DFT results

tetragonal Nb5Si3 (space group No. 140), Nb vacancy hopping, path: the easiest
functional: r2SCAN on a learned potential's paths
migration energy: 0.87 eV

In2O3, Mo_i migration, bixbyite, q=+6
functional: r2SCAN
remark: r2SCAN's barrier changed by -0.56 eV from the smaller supercell to the larger, so it may not be converged in the cell's size; In r2SCAN another form that isn't compact lies up to 0.7 eV below the one that the barrier counts from; The lowest form's or the saddle's largest moves, in the smaller cell and then in HSE06, add up to over 0.8 Å, so HSE06's value is less sure; this method missed its lab check
barrier to long-range migration in 3D: 2.40 eV

hexagonal Si3N4 (space group No. 176), V_N-mediated P_N diffusion, β-phase, q=+1
functional: HSE06
remark: At the highest saddle the closed shell isn't the lowest electronic state
migration energy (Em) parallel to [0 0 1]: 5.02 eV
highest saddle-point energy for solute jumps: 2.98 eV

W (space group Im-3m), In migration by the vacancy mechanism, bcc, on W's site, paired with a vacancy of W
functional: r2SCAN
E_mig for 3D diffusion: 2.23 eV
highest saddle-point energy for solute jumps: 0.52 eV
activation energy for diffusion: 5.12 eV
energy of vacancy formation: 3.67 eV
binding energy between a solute atom and a vacancy (positive if favourable): 0.78 eV

SrTiO3, B_i migration, tetragonal, q=+3
functional: CCSD(T) embedded in RPA+
remark: this method missed its lab check
barrier to long-range migration in 3D: 1.91 eV

ZrO2, Sn_i migration, monoclinic, q=0
functional: RPA+ on HSE06's orbitals
remark: this method missed its lab check
energy barrier to migration along [1 0 1]: 2.23 eV

orthorhombic PbZrO3 (space group No. 38), Pb vacancy hopping, ion charge: 2, path: the easiest
functional: HSE06 on a learned potential's paths
migration energy: 2.86 eV

Si2N2O, Ni_i migration, orthorhombic, q=+1, unpaired electrons: 1
functional: CCSD(T) embedded in RPA+
remark: The program warned of embedding_open_shell_cut; this method missed its lab check
energy barrier to migration along [0 0 1]: 0.19 eV